{"compound": "CaCo2SbSi", "space_group": "I4mm, #107", "system": "-2.4% biaxial strain in the (001) plane", "method": "r2SCAN", "lowest optical phonon at the zone centre (negative if imaginary) [cm⁻¹]": 159.9}